Calculated properties

Rb₂HfI₄Br₂ in I4/mmm, No. 139 by r2SCAN+rVV10 shifted to the HSE06 gap => RI at 589 nm (polarization ⊥ c) 2.14, refractive index n in the crystallographic c direction at λ = 589 nm 2.06
C₆H₈CdN₁₀O₄ in C2/c, No. 15 by r2SCAN+rVV10 shifted to the HSE06 gap => refractive index at 6° from [001] at a wavelength of 589 nm 1.60, refractive index n along [010] at λ = 589 nm 1.69, RI at 589 nm (almost normal to the bc plane) 1.80
K₂Ag₂ZrS₄ in C222, No. 21 by r2SCAN+rVV10 shifted to the HSE06 gap => refractive index n along [100] at λ = 589 nm 2.34, refractive index n along [010] at λ = 589 nm 2.30, refractive index n in the crystallographic c direction at λ = 589 nm 2.34
Ba₄CrAs₄ in P4₂/nmc, No. 137 by r2SCAN+rVV10 shifted to the HSE06 gap => RI at 589 nm (polarization ⊥ c) 3.04, refractive index n in the crystallographic c direction at λ = 589 nm 3.39
Mn3OF5 in P1 by r2SCAN+U shifted to the HSE06 gap => refractive index at 589 nm in a direction 12° from the a axis 1.81, refractive index at 9° from [001] at a wavelength of 589 nm 1.88, RI (λ = 589 nm, close to the ac-plane normal) 3.02
Ga₂Si₂O₇ in P2₁/c, No. 14 by r2SCAN shifted to the HSE06 gap => RI at 589 nm (almost normal to the bc plane) 1.69, refractive index n along [010] at λ = 589 nm 1.71, refractive index at 6° from [001] at a wavelength of 589 nm 1.72
K₃ScSb₂Se₆ in C2/m, No. 12 by r2SCAN+rVV10 shifted to the HSE06 gap => index of refraction at 589 nm for light polarized perpendicular to the ab-plane 2.98, refractive index n along [100] at λ = 589 nm 4.28, refractive index n along [010] at λ = 589 nm 4.31
NaPbB5O9 in P21/c by r2SCAN shifted to the HSE06 gap => index of refraction at 589 nm for light polarized perpendicular to the ab-plane 1.69, refractive index n along [010] at λ = 589 nm 1.73, refractive index n along [100] at λ = 589 nm 1.73
C₁₃H₂₂O in P-1, No. 2 by r2SCAN+rVV10 shifted to the HSE06 gap => refractive index at 39° from [001] at a wavelength of 589 nm 1.55, refractive index n at 41° from [010] (λ = 589 nm) 1.64, refractive index at 589 nm in a direction 12° from the a axis 1.64
C₇H₈AgN₃O₄ in P-1, No. 2 by r2SCAN+rVV10 shifted to the HSE06 gap => RI (λ = 589 nm, close to the ac-plane normal) 1.65, refractive index at 589 nm in a direction 29° from the a axis 2.00, refractive index at 40° from [001] at a wavelength of 589 nm 2.82
wurtzite-stannite Cu₂MnSiSe₄ by r2SCAN shifted to the HSE06 gap => refractive index n along [100] at λ = 589 nm 2.95, refractive index n along [010] at λ = 589 nm 3.01, refractive index n in the crystallographic c direction at λ = 589 nm 3.03
MnZrS₃ in P2₁/m, No. 11 by r2SCAN shifted to the HSE06 gap => refractive index at 589 nm in a direction 35° from the a axis 3.53, refractive index at 29° from [001] at a wavelength of 589 nm 3.69, refractive index n along [010] at λ = 589 nm 3.71
KBeMnS₃ in Cmcm, No. 63 by r2SCAN shifted to the HSE06 gap => refractive index n along [100] at λ = 589 nm 3.24, refractive index n along [010] at λ = 589 nm 2.37, refractive index n in the crystallographic c direction at λ = 589 nm 2.56
BP in R-3m, No. 166 by r2SCAN shifted to the HSE06 gap => RI at 589 nm (polarization ⊥ c) 3.05, refractive index n in the crystallographic c direction at λ = 589 nm 3.18; vs measured: BP (F-43m): refractive index = 3.3 (at 496 nm, 298 K, Brewster angle), refractive index = 3.26 (at 514.5 nm, 298 K, Brewster angle)
LaCrPuO6 in P-31c by r2SCAN shifted to the HSE06 gap => RI at 589 nm (polarization ⊥ c) 3.41, refractive index n in the crystallographic c direction at λ = 589 nm 2.34
CdAlAsSe in R3m by r2SCAN+rVV10 shifted to the HSE06 gap => RI at 589 nm (polarization ⊥ c) 2.99, refractive index n in the crystallographic c direction at λ = 589 nm 3.03
SrZnSbI in R-3m by r2SCAN+rVV10 shifted to the HSE06 gap => RI at 589 nm (polarization ⊥ c) 3.11, refractive index n in the crystallographic c direction at λ = 589 nm 2.90
Hg₂TcO₂F₄ in C2/m, No. 12 by r2SCAN+rVV10 shifted to the HSE06 gap => refractive index n along [010] at λ = 589 nm 2.00, refractive index at 589 nm in a direction 34° from the a axis 2.17, refractive index at 52° from [001] at a wavelength of 589 nm 3.13
TlTa₃O₆(SeO₃)₂ in P-3m1, No. 164 by r2SCAN shifted to the HSE06 gap => RI at 589 nm (polarization ⊥ c) 2.13, refractive index n in the crystallographic c direction at λ = 589 nm 1.95
CrSnO(BO₃) in Pnma, No. 62 by r2SCAN+U shifted to the HSE06 gap => refractive index n along [100] at λ = 589 nm 2.10, refractive index n along [010] at λ = 589 nm 2.30, refractive index n in the crystallographic c direction at λ = 589 nm 2.18
Ag2InAlSe4 in I-4 by r2SCAN+rVV10 shifted to the HSE06 gap => RI at 589 nm (polarization ⊥ c) 2.88, refractive index n in the crystallographic c direction at λ = 589 nm 2.79
Na2HPO4 in P21/c by r2SCAN shifted to the HSE06 gap => refractive index at 27° from [001] at a wavelength of 589 nm 1.51, refractive index n along [010] at λ = 589 nm 1.51, refractive index at 589 nm in a direction 53° from the a axis 1.56; vs measured: Na2HPO4 (P21/m): refractive index = 1.525 (at 589 nm, greatest principal value)
C₈H₂₀F₆N₄O₆PRh₂ in P-1, No. 2 by r2SCAN+rVV10 shifted to the HSE06 gap => refractive index at 589 nm in a direction 40° from the a axis 1.67, refractive index at 32° from [001] at a wavelength of 589 nm 1.71, refractive index n at 34° from [010] (λ = 589 nm) 2.01
LiPaNpO6 in P-31c by r2SCAN shifted to the HSE06 gap => RI at 589 nm (polarization ⊥ c) 2.29, refractive index n in the crystallographic c direction at λ = 589 nm 2.31